First-principles data

H-terminated Si0.5Ge0.5(100)-(2×1) (one H per dimer atom), surface Si atom (bonded to 3 Ge, and to O of the adsorbate; 1.2 Å below the adsorbate-free surface's top heavy atom) beside reacted O3 (split into O (on Si) and O2 (on Ge and Si)), coverage 0.82 per nm² | r2SCAN+rVV10 (remark: one random arrangement of the alloy; other products may be lower) | smallest bonded Si–Ge distance: 2.36 Å | longest Si-Ge bond distance: 2.42 Å | length of the Si-O bond to the adsorbed species: 1.66 Å